DFT results

We ran rev-vdW-DF2 on the reaction Ru(Me-amd)2(CO)2* → Ru(CH3NC(CH3)NCH2)(Me-amd)(CO)2* + H* on Ru(0001) precovered with 5.0 O per nm² (1.59 nm² cell, Me-amd: N,N'-dimethylacetamidinate) (remark: this method missed its lab check on clean surfaces' barriers) and found that its activation barrier from the adsorbed reactant is 0.72 eV, its energy of the transition state relative to the gas-phase reactant is -2.30 eV and its energy of the transition state less that on the clean surface, both relative to the gas is 0.69 eV.
When MoCl* → Mo* + Cl* on I-precovered Mo(110) (6.2 I/nm²) (periodic surface cell of 1.12 square nanometres) is calculated with optB88-vdW//rev-vdW-DF2 (remark: the same calculation in rev-vdW-DF2 missed its lab check on clean surfaces' barriers; the barrier may be too high, as the path starts above the reactants' lowest state), the activation barrier from the adsorbed reactant is 0.64 eV, the reverse activation barrier from the separately adsorbed products is 0.94 eV and the energy of the transition state less that on the clean surface, both relative to the gas is 1.19 eV.